Computed values

1. rhombohedral Ti$_4$Mo$_3$(10$\bar{1}$1) surface (space group R$\bar{3}$m), 11.3 Å thick layer: r2SCAN specific surface energy 2.3 J/m²
2. Y2PdAg (space group P4/mmm), (110) surface, 5.0 Å film: r2SCAN+rVV10 specific surface energy 1.2 J/m²
3. orthorhombic Mo$_2$C (molybdenum hemicarbide) (space group Pnnm), (010) face, 7.8 Å thick layer: r2SCAN specific surface energy 3.1 J/m²
4. VCo2Ga (space group Fm-3m), (110) surface, 4.0 Å film: r2SCAN (remark: doubtful) specific surface energy 2.3 J/m²
5. tetragonal Hf$_2$Zr$_2$NbN$_5$(110) surface (space group I4mm), 4.5 Å thick layer: HSE06 (remark: doubtful: it includes the strain energy of another functional's geometry) specific surface energy 1.5 J/m²
6. orthorhombic Sc$_2$CuS(001) surface (space group Cmcm), 11.2 Å thick layer: PET-OMAD-S (machine-learned potential) specific surface energy 1.4 J/m²
7. tetragonal Cu$_2$CdSiS$_4$(100) surface (space group I$\bar{4}$2m), 13.5 Å thick layer: PET-MAD-S 1.6 (machine-learned potential) specific surface energy 0.9 J/m²
8. cotunnite-type manganous fluoride(001) surface (space group Pnma), 10.3 Å thick layer: r2SCAN (remark: not the ground state; doubtful: the cells may differ in a second way, such as a distortion that only some of them made, so their differences needn't come from the stated change) specific surface energy 0.3 J/m²